Simulation summary

IrAlSi6(10-14) surface (R-3m) / r2SCAN / E_vac − EF 4.4 eV
KBa2Bi2O7(001) surface (I4/mmm) / r2SCAN / E_vac − EF 2.5 eV
YSc2Zr2N5(40-3) surface (C2/m) / r2SCAN / E_vac − EF 1.8 eV
Mo4RuSi3(112) surface (I4/mcm) / r2SCAN / E_vac − EF 4.1 eV
Pd4ZnAl3(100) surface (I4/mmm) / r2SCAN / E_vac − EF 4.8 eV
ScPtAl(021) surface (Cmcm) / r²SCAN+rVV10 / E_vac − EF 3.5 eV
DyRhZn2(311) surface (Fm-3m) / PBEsol / E_vac − EF 3.4 eV
NaAu2Tl(010) surface (Cmcm) / r2SCAN / E_vac − EF 3.5 eV
YZr2B6(30-32) surface (P6/mmm) / r2SCAN / E_vac − EF 3.4 eV